DFT results

crystal, space group, case, theory, remark, result
amorphous InGaZnO4, -, "O atom (neighbours Ga at 1.81 Å (which has 4 O), Zn at 1.94 Å (4 O), Zn at 2.01 Å (3 O), Zn at 2.46 Å (5 O); 2.49 Å from the defect) at interstitial H (charge -1; as H on metal; nearest metals Zn at 1.7 Å, Zn at 1.8 Å, Ga at 3.0 Å, Ga at 3.0 Å and Zn at 3.2 Å)", HSE06 ΔSCF on r2SCAN geometries, "not checked against measurements; a learned potential made the glass; usually not the lowest form at this charge; without the cell's charged background, about 0.2 eV higher per unit of positive charge", ΔBE(O 1s) relative to the O mean in the defect-free film -0.59 eV
amorphous In-Ga-Zn oxide (In:Ga:Zn = 1:3:2), -, "O atom (neighbours Zn at 1.94 Å (which has 4 O), In at 2.07 Å (5 O), Zn at 2.07 Å (5 O), In at 2.12 Å (5 O); 2.98 Å from the defect) at an O vacancy (charge +1; the missing O was bonded to 1 In and 2 Zn; nearest metals In at 2.0 Å, Zn at 2.0 Å, Zn at 2.5 Å, In at 3.4 Å and In at 3.4 Å)", LAK on r2SCAN geometries, not checked against measurements; a learned potential made the glass; this form is never the stable one in HSE06, ¹⁷O a_iso -54.4 MHz; ¹⁷O HFC tensor principal value of least magnitude -44.3 MHz; ¹⁷O HFC tensor principal value of intermediate magnitude -44.7 MHz; ¹⁷O hyperfine coupling Azz (largest-magnitude principal value) -74.3 MHz
cubic molybdenum (Mo), "Im-3m, no. 229", "N atom adsorption on the (110) surface, unreconstructed vicinal (5 4 -1) surface, steps along [1-11], terrace width 11.5 Å, one N per 8.1 Å of step length, N at a step site, bound to 2 step-edge Mo", PBEsol, -, vertical position with respect to the bulk-terminated step edge (positive upward) 0.98 Å; in-plane offset Δx from the unrelaxed step edge in the step-down direction 0.59 Å; shortest nitrogen-molybdenum distance 1.86 Å
amorphous In-Ga-O with In:Ga = 1:1, -, "In atom (bonded to 6 O; 2.88 Å from the defect) at interstitial H (charge +1; as a hydroxyl; nearest metals In at 2.7 Å, In at 2.7 Å, Ga at 2.8 Å, In at 2.8 Å and In at 2.9 Å)", HSE06 on r2SCAN geometries, "such values missed their lab check, which had only other elements; a learned potential made the glass; includes a lasting rearrangement of the glass", indium-115 quadrupolar coupling C_Q -187 MHz
vacuum-separated Hf0.5Zr0.5O2 (112) slab containing 8 cation planes and constructed from the tetragonal structure (space group P42/nmc), -, "orientation given in the axes of a 3.6 × 3.6 × 5.2 Å cell, Hf planes alternating with Zr planes, 1 HF per surface, in-plane cell area 37 Å²", r2SCAN+rVV10, not checked against measurements; it may have no barrier to the lower form; sensitive to the arrangement of H; only metastable, "mean bond length of F bound to 1 cation (at the face with the lower vacuum level) 1.93 Å; mean Bader charge of F bound to 1 cation (at the face with the lower vacuum level) -0.71 e; mean cation–O bond length for 3-coordinate O on the lower-vacuum-level side 2.10 Å; avg. O Bader charge (bound to 3 cations, lower-E_vac face) -1.30 e; average bond distance d_avg on the lower-vacuum-level face for OH coordinated by 1 cation 1.93 Å; mean q_Bader of OH bound to 1 cation (face with lower E_vac) -0.60 e"
tetragonal YCuSb2, "P4/nmm, no. 129", relaxed using the r2SCAN functional, r2SCAN with spin–orbit coupling, -, "product of bulk resistivity and electron mean free path for current along a, with constant mean free path 15.3 ×10⁻¹⁶ Ω m²; ρ₀λ product along c (constant mean free path approximation) 61.0 ×10⁻¹⁶ Ω m²; ρλ product (constant mean free path, from the direction-averaged conductivity) 20.4 ×10⁻¹⁶ Ω m²"
acetylacetone (enol) adsorbed on α-quartz SiO2(0001) with 9.7 geminal silanols per nm², -, associative (non-dissociative) adsorption at 0.70 nm⁻², HSE06-D3//r2SCAN+rVV10, the same calculation in r2SCAN+rVV10 missed its lab check, "E_slab+ads − E_slab − E_ads,free -0.65 eV"
(111) face of bare gold, -, "ordered monolayer of the phosphonic acid C6H7O3P (R-PO(OH)2 → RPO3H* + ½ H2, R = phenyl), surface density 4.58 molecules per nm², 2 in each cell", r2SCAN+rVV10 on rev-vdW-DF2 geometries, not checked against measurements; without the herringbone reconstruction, "ΔE_rxn per molecule (vs uncoated surface + gas, negative if favourable) -1.06 eV; substrate work function before coating 5.29 eV"